## Sc₂YB₂N₅ in R3m, P = 1.5 GPa
r²SCAN results
volume: 11 A^3/atom

## KRb₂Ag₃O₆ in P2/m
HSE results
volume: 17 A^3/atom